Computed values

AgScP2Se6 monolayer with the CuInP2S6 prototype structure, polar-start relaxation, P pointing up / DFT-LDA (remark: the same calculation in r2SCAN+rVV10 missed its lab check; it has no polar well) / Δz of the mobile cation above the central plane -0.001 angstrom